{"formula": "neutral B atom interacting with a neutral As atom in vacuum", "case": "most stable electronic state found within the spin-unrestricted approach", "xc": "scalar-relativistic MP2", "remark": "unlike r2SCAN's", "net number of unpaired electrons at 0.1 Å": 2, "net number of unpaired electrons at 1.6 Å": 0.00}
{"formula": "reaction RhCl(PF3)2(g) + 2 O3(g) → Rh(s) + 2 POF3(g) + 1/2 Cl2(g) + 2 O2(g)", "xc": "r2SCAN+rVV10//rev-vdW-DF2", "remark": "this method missed its lab check, putting depositions too far uphill", "reaction energy without zero-point or thermal corrections [eV]": -8.55, "reaction free energy at 200 °C with each gas at 1 bar [eV]": -9.34, "reaction free energy at 300 °C with each gas at 1 bar [eV]": -9.51, "reaction free energy at 400 °C with each gas at 1 bar [eV]": -9.67}
{"formula": "gas-phase DEA reaction HfCl4(AsH3) + e⁻ → HfCl3(AsH3)⁻ + Cl", "xc": "B2GP-PLYP-D3(BJ)//ωB97X-D3(BJ)", "remark": "not checked against measurements; a ground state's spin is unsure", "thermodynamic threshold energy at 0 K [eV]": 4.12}
{"formula": "amorphous SiO2 surface at a coverage of 4.1 OH per nm²", "case": "C atom (bonded to 3 H and O; one of 4 alike) of intact adsorbed Hf(OMe)4, adsorbed at a surface density of 0.69 × 10¹⁴ per cm²", "xc": "r2SCAN+rVV10", "remark": "one small patch, and a learned potential made the glass; the surface is metastable, as it has a lower form", "length of the C–H bond [angstrom]": 1.09, "length of the C–O bond [angstrom]": 1.41, "vertical position with respect to the top non-H surface atom prior to adsorption [angstrom]": 1.7}
{"formula": "gas-phase dissociation Mo(iPr)Cl5 → MoCl5 + iPr", "xc": "r2SCAN-D4//ωB97X-D3(BJ)", "remark": "not checked against measurements", "ΔE_diss(0 K) [eV]": 0.45}
{"formula": "gas-phase reaction WCp(CO)2(NO) → WCp(CO)(NO) + CO", "xc": "PBE0-D3(BJ)", "remark": "this method missed its lab check; a ground state's spin is unsure", "bond strength as the dissociation enthalpy at T = 298 K [kJ/mol]": 272.0, "ΔrS(298 K, 1 bar) [J/(mol K)]": 158}
{"formula": "an isolated pair of neutral Al and K atoms", "case": "lowest electronic state found, spin-unrestricted", "xc": "scalar-relativistic PBE0", "remark": "unlike r2SCAN's", "net number of unpaired electrons at 0.15 Å": 0.00, "net number of unpaired electrons at 0.5 Å": 2, "net number of unpaired electrons at 0.6 Å": 2, "net number of unpaired electrons at 0.7 Å": 2, "net number of unpaired electrons at 0.8 Å": 2}
{"formula": "4H-SiC(0001), with one H on each top Si atom, after replacing 3.1 H per nm² by F", "case": "0.98 nm² cell", "xc": "rev-vdW-DF2//r2SCAN+rVV10", "remark": "on the hexagonally stacked one of this polytype's two terraces; r2SCAN+rVV10 missed its lab check on level shifts", "vacuum level shift relative to the unmodified surface, referenced to the electrostatic potential deep in the slab [eV]": 0.53}